First-principles data

PBEsol run on Cu₃In₂AlO₆ (space group C2/m), biaxial ε_∥ = +4.5%, (010) plane (remark: doubtful: the gap is so narrow that the bands may be inverted) finished: hole effective mass m_h* harmonically averaged over directions = 1.325 m0
rev-vdW-DF2 run on Mg₂SnGeO₄ (space group Cm), ε = -3% along [100], all other strain components zero finished: hole effective mass m_h* harmonically averaged over directions = 0.633 m0, energy relative to the unstrained structure = 6.768 meV atom⁻¹, σ (uniaxial, tension positive) = -5.494 GPa
LDA run on AuBiSbCl (space group R3m), external pressure of 1 GPa (remark: doubtful) finished: hole effective mass m_h* harmonically averaged over directions = 0.204 m0
PBEsol run on TlScF₄ (space group P4/mmm) (remark: doubtful) finished: hole effective mass m_h* harmonically averaged over directions = 1.742 m0
r2SCAN run on SnSiO4 (space group P21) (remark: doubtful) finished: hole effective mass m_h* harmonically averaged over directions = 5.334 m0
PBE run on LaHfNO₂ (space group Pmma) finished: hole effective mass m_h* harmonically averaged over directions = 0.620 m0
LDA run on Mg₃Zn₅O₈ (space group Pm), under uniaxial strain of -1% in the [001] direction finished: hole effective mass m_h* harmonically averaged over directions = 0.735 m0, energy relative to the unstrained structure = 0.448 meV atom⁻¹, σ (uniaxial, tension positive) = -1.140 GPa
PBE run on Pb2SnTiO6 (space group P4/mmm) finished: hole effective mass m_h* harmonically averaged over directions = 1.533 m0